First-principles data

At the r2SCAN ΔSCF on r2SCAN+rVV10 geometries level, a C atom (bonded to 4 C; C-C 1.52 to 1.55 Å) of intact adsorbed 2,2,6,6-tetramethyl-3,5-heptanedione (enol) on bare Ru(0001) (coverage 0.63 per nm²) (remark: not checked against measurements) shows a core-level C 1s binding-energy shift (relative to C bonded to 4 C in gaseous Hthd, 1.53, 1.53, 1.54 and 1.54 Å from its heavy neighbours, after adding the adsorbate-free surface's work function) of -0.81 eV, an initial-state part of the C 1s shift (relative to C bonded to 4 C in gaseous Hthd, 1.53, 1.53, 1.54 and 1.54 Å from its heavy neighbours, after adding the adsorbate-free surface's work function) of 1.15 eV and a final-state (screening) part of the C 1s shift (relative to C bonded to 4 C in gaseous Hthd, 1.53, 1.53, 1.54 and 1.54 Å from its heavy neighbours, after adding the adsorbate-free surface's work function) of -1.96 eV. At the r2SCAN+rVV10 on rescaled r2SCAN geometries level, migration of the S interstitial in Ta (P42/mnm, No. 136) (remark: not checked against measurements) shows a diffusion barrier along [001] without ZPE correction of 1.07 eV and a migration energy Em along [001] including r2SCAN ZPE of 1.05 eV. According to r2SCAN meta-GGA, a dangling bond on Si back-bonded to one Ge, one O and one Si near the interface between SiO2 and Si0.5Ge0.5(001) strained to the Si lattice (0.7 Å into the Si0.5Ge0.5 from interface 2, total charge -1, reaction: Si-H + H in a bond of the channel → bare Si + H2) (remark: one path at one site in one model; the bonds that change differ from those named; the same calculation in HSE06 missed its lab check) has an energy of the initial state relative to the neutral dangling bond alone, H2 in the gas and an electron at the conduction edge of Si0.5Ge0.5 of -0.30 eV and an energy of the transition state relative to the neutral dangling bond alone, H2 in the gas and an electron at the conduction edge of Si0.5Ge0.5 of 0.83 eV. According to PBEsol ΔSCF on r2SCAN geometries, a Be atom occupying a Zr lattice site in m-ZrO2 (charge 0, atom: Be with 3 O at 1.54 to 1.61 Å and 1 Zr at 2.79 Å, part of the defect) (remark: such values missed their lab check, which had only other elements; metastable, as the same atoms form a lower defect) has a Be 1s core-level shift with respect to Be_Zr in the -2 charge state of 0.75 eV. At the r2SCAN+rVV10 level, HCOOH adsorbed on GaN(0001), with NH2 on three in four of the top Ga atoms and NH3 on the rest (coverage 0.95 per nm², intact) (remark: the slab has an unscreened polarization field; at best metastable, as a reacted form is lower in r2SCAN+rVV10) shows a Q_Bader(adsorbate), net of -0.09 e and an adsorption-induced vacuum level shift of 0.22 eV. According to r2SCAN+rVV10, the band of the rock of SiH2 bonded to Ge and Si (mixed with the rock of SiH3 bonded to Si; motion of the slab's own bonds; one mode per cell) at the reacting site after the step Si2H6(g) → Si2H5* + H* (at the two atoms of one dimer (bare Si and bare Ge)) on H/Si(001)-(2×1) (fully covered apart from the reacting sites) (2.4 nm² cell) (remark: not checked against measurements; the product may have lower forms; less sure, as it couples to atoms that were held) has a surface-normal component of the infrared intensity per cell of 2.1 km/mol. At the r2SCAN+rVV10 level, a C atom (bonded to 3 H and C) of intact adsorbed HNEtMe on a-HfO2 with OH coverage of 6.7 nm⁻² (coverage 0.84 per nm²) (remark: one small patch, and a learned potential made the glass) shows a bond length d(C-H) of 1.09 Å, a r(C-C) of 1.51 Å and a height above the topmost non-hydrogen atom of the adsorbate-free surface of 0.0 Å. According to ωB97X-D3(BJ), the formation of Al(CH3)2 and CHF3 from AlH(CH3)2 and CF3 via gas-phase abstraction has a bond length r(Al–H) (reactant 1, reacting bond) of 1.59 Å, a first-reactant Mayer bond order for the Al–H bond that undergoes reaction of 0.94 and a Hirshfeld atomic charge on aluminum in reactant 1 of 0.55 e.